triclinic Sr2FeWO6 in P-1, #2 by r2SCAN+U -> electron DOS mass mde 3.0 m_e, effective DOS Nc (T = 300 K) 1.3e+20 per cm³, energy offset of the next same-spin conduction band 0.00 eV, effective mass of a hole (m*h) 27 m_e, density of states effective mass of holes 17 m_e, VB effective density of states at room temperature 1.7e+21 per cm³
HfSnO4 in I-4m2 by r2SCAN -> electron DOS mass mde 0.44 m_e, effective DOS Nc (T = 300 K) 7.4e+18 per cm³, energy offset of the second conduction band from the first 1.70 eV, effective mass of a hole (m*h) 3.7 m_e, density of states effective mass of holes 4.5 m_e, VB effective density of states at room temperature 2.4e+20 per cm³